Computed values

Ni4Ga3Ge (R3, no. 146), neutral Ge antisite on the Ni site (next to 6 Ga, 1 Ge and 6 Ni), 32-atom host supercell, chemical potentials taken from the elemental phases by GGA-PBEsol => formation energy 2.8 eV
Mg2Ru2Sn, slab model of the (100) surface, around 10 Å in thickness, indices relative to the ordered structure's axes, outermost Mg exchanged for Ag by GGA-PBEsol => calculated band gap 0.0 eV
NiFe (I41/amd), (001) surface, 12.4 Å film by HSE12s => largest spin moment on one atom 3.486 μB
ordered Ga0.8Al0.2P0.6As0.4 (R3m, no. 160), In replacing Ga (site 1 of 4), substituted fraction x = 1/16 by HSE (remark: doubtful: it includes the strain energy of another functional's geometry) => substitution energy 0.6 eV
AgAlSiSe4 (I-4, no. 82) by HSE => volume 25 Å³ per atom
ordered In3Se3.5S0.5 (C2/m, no. 12), closely spaced dopants by HSE06+D3(BJ) (remark: doubtful: it includes the strain energy of another functional's geometry) => interaction energy of the pair (negative for attraction) 0.001 eV
Hf5TaC6, (010) film, about 15 Å thick ({110} on the underlying cubic axes), with Ge for the outermost C by r²SCAN => work function 4.9 eV
InSnSe3 (P-1, no. 2), (001) face, film 14.4 angstroms in thickness by r²SCAN (remark: doubtful: it includes the strain energy of another functional's geometry) => surface energy 0.3 J/m²
CoPt2Ni3 (P-3m1, no. 164), (10-10) face, film 9.1 angstroms in thickness by DFT-LDA (remark: doubtful: it includes the strain energy of another functional's geometry) => surface energy 2.7 J/m²
KFeFCl2 (P4/mmm, no. 123), Br replacing F, substituted fraction x = 1/6 by r2SCAN+rVV10 => net spin moment of the cell 0.000 μB, largest spin moment on one atom 3.470 μB
ScHfCu (I4mm, no. 107), (110) face, film 6.7 angstroms in thickness by r2SCAN+SOC => density of states within about 0.2 eV of the Fermi level 1.063 states/eV per atom
TaSnSSe3 (P3m1) by r2SCAN-L => density of states within about 0.4 eV of the Fermi level 0.332 states/eV per atom